Calculated properties

V_O near the a-ZrO2/a-Al2O3 interface, 1.9 Å into the amorphous Al2O3 from interface 1, at a site bonded to 3 Al by HISS (remark: one site in one model; one charge is only metastable; includes a wider rearrangement of the stack; not converged with the cell's size; a lower structure may be missing; the same calculation in HSE06 missed its lab check) => ε(+2/+1) − E_VBM, a-ZrO2 6.90 eV